Calculated properties

According to HSE, CsSb4O6I in P6/mmm, hexagonal has a computed E_g^dir of 3.62 eV, a computed band gap in the presence of spin-orbit coupling of 3.15 eV and a computed direct gap E_g,dir with spin-orbit coupling included of 3.49 eV.